Computed values

When flinkite (Mn3(AsO4)(OH)4) is calculated with r2SCAN+U, the n(Mn 3d) per atom summed over filled states is 5.1, the mean energy of the filled manganese 3d states measured from the valence band edge is -2.84 eV, the n(H 1s) per atom summed over filled states is 0.3, the mean energy of the filled hydrogen 1s states measured from the valence band edge is -7.29 eV, the n(As 4s) per atom summed over filled states is 0.5 and the mean energy of the filled arsenic 4s states measured from the valence band edge is -9.87 eV. We ran r2SCAN meta-GGA on Nb2Mo3 in #123 and found that its n(Nb 4d) per atom summed over filled states is 4.1, its normalized first moment of the occupied Nb 4d projected density of states about EF is -2.19 eV, its n(Mo 4d) per atom summed over filled states is 5.2 and its normalized first moment of the occupied Mo 4d projected density of states about EF is -2.27 eV. When Ba3Sc2O6 in #139 is calculated with r2SCAN meta-GGA, the n(Ba 5p) per atom summed over filled states is 5.9, the mean energy of the filled barium 5p states measured from the valence band edge is -10.95 eV, the n(Sc 3d) per atom summed over filled states is 1.3, the mean energy of the filled scandium 3d states measured from the valence band edge is -2.10 eV, the n(O 2p) per atom summed over filled states is 5.2 and the mean energy of the filled oxygen 2p states measured from the valence band edge is -1.66 eV. When Ba2Pd4PtSb3 in P-4m2 is calculated with r2SCAN meta-GGA, the n(Ba 5p) per atom summed over filled states is 6.0, the normalized first moment of the occupied Ba 5p projected density of states about EF is -13.27 eV, the n(Pd 4d) per atom summed over filled states is 9.4, the normalized first moment of the occupied Pd 4d projected density of states about EF is -3.06 eV, the n(Pt 5d) per atom summed over filled states is 9.3 and the normalized first moment of the occupied Pt 5d projected density of states about EF is -2.18 eV. When SnSiS3 in #14 is calculated with r2SCAN+rVV10, the n(Sn 5s) per atom summed over filled states is 1.9, the mean energy of the filled tin 5s states measured from the valence band edge is -5.08 eV, the n(Sn 5p) per atom summed over filled states is 1.6, the n(Si 3p) per atom summed over filled states is 2.2, the n(S 3p) per atom summed over filled states is 4.6 and the mean energy of the filled sulfur 3p states measured from the valence band edge is -3.03 eV. When C8H18MnN16O6 in #2 is calculated with r2SCAN+rVV10, the n(N 2p) per atom summed over filled states is 2.9, the mean energy of the filled nitrogen 2p states measured from the valence band edge is -5.16 eV, the n(H 1s) per atom summed over filled states is 0.4 and the mean energy of the filled hydrogen 1s states measured from the valence band edge is -8.11 eV. We ran r2SCAN+rVV10 on Ba3Bi4O in #14 and found that its n(O 2p) per atom summed over filled states is 5.2 and its mean energy of the filled oxygen 2p states measured from the valence band edge is -2.89 eV. When HgThV2O8 in #119 is calculated with r2SCAN meta-GGA, the n(V 3d) per atom summed over filled states is 2.9, the mean energy of the filled vanadium 3d states measured from the valence band edge is -2.79 eV, the n(O 2p) per atom summed over filled states is 4.8 and the mean energy of the filled oxygen 2p states measured from the valence band edge is -1.80 eV. When Gd3Cu2Ge4 in #12 is calculated with r2SCAN meta-GGA, the n(Gd 5d) per atom summed over filled states is 2.2, the normalized first moment of the occupied Gd 5d projected density of states about EF is -2.54 eV, the n(Gd 4f) per atom summed over filled states is 7.0, the normalized first moment of the occupied Gd 4f projected density of states about EF is -5.52 eV, the n(Cu 3d) per atom summed over filled states is 9.7 and the normalized first moment of the occupied Cu 3d projected density of states about EF is -3.61 eV. We ran r2SCAN meta-GGA on antifluorite Mg2Sn in #225 and found that its n(Sn 5s) per atom summed over filled states is 1.7, its mean energy of the filled tin 5s states measured from the valence band edge is -7.82 eV, its n(Sn 5p) per atom summed over filled states is 4.7 and its mean energy of the filled tin 5p states measured from the valence band edge is -2.41 eV. When Sc2RhIn in #123 is calculated with r2SCAN meta-GGA, the n(In 5p) per atom summed over filled states is 2.5 and the normalized first moment of the occupied In 5p projected density of states about EF is -2.66 eV. We ran r2SCAN+rVV10 on C16H18O8Zn in #5 and found that its n(Zn 3d) per atom summed over filled states is 10, its mean energy of the filled zinc 3d states measured from the valence band edge is -5.04 eV, its n(H 1s) per atom summed over filled states is 0.6, its mean energy of the filled hydrogen 1s states measured from the valence band edge is -6.00 eV, its n(C 2p) per atom summed over filled states is 2.7 and its mean energy of the filled carbon 2p states measured from the valence band edge is -4.94 eV.